DFT results

crystal  space group  method  energy of mixing from GaAs and GaSb in the P63mc structure [meV/atom]
Ga2SbAs  Cm  r2SCAN+D3(BJ)-ATM  35.18
monoclinic As1 Ga4 Sb3  Cm, #8  HSE06 hybrid DFT  25.64